1. (0001)-oriented Sc9Sn2N8 surface (P-3m1, trigonal): r²SCAN work function Φ 4.94 eV
2. ScW2Mo (F-43m), (310) surface: r²SCAN work function Φ 3.64 eV